orthorhombic Co2 La1 Na1 O6 in I222, #23 was studied in r2SCAN, where its magnetic moment equals 0.53 μB per atom. Within r²SCAN+U, Mn2FeF6 in C2/m (remark: the magnetic order is undecided) is found to have a magnetic moment of 0.00 μB per atom. tetragonal Ga2 Ti1 Zn3 in P4/nmm, #129 was studied in r2SCAN, where its magnetic moment equals 0.00 μB per atom. Within r2SCAN, cubic CaZrO3 in Pm-3m is found to have a magnetic moment of 0.00 μB per atom. CsReH8 in C2/m was studied in r2SCAN, where its magnetic moment equals 0.00 μB per atom. Cs4PdAu2 in I-42d was studied in PBE, where its magnetic moment equals 0.00 μB per atom. ScInF6 in Fm-3m was studied in r²SCAN0, where its magnetic moment equals 0.00 μB per atom. Rb3InP2 in Ibam was studied in r2SCAN, where its magnetic moment equals 0.00 μB per atom.